First-principles data

When a hafnium-on-aluminum substitution in alpha-Al₂O₃ (R3̄c) (charge 0, spin 1/2, about C3 symmetry, nucleus: Al with 6 O at 1.82 to 1.99 Å, 2.91 Å from the atom with the most spin, mean of 3 alike) is calculated with HSE06 (remark: the isotropic part lacks core polarization), the ²⁷Al isotropic hyperfine coupling constant is 11.3 MHz and the b(²⁷Al) = (A∥ − A_iso)/2 is 0.48 MHz.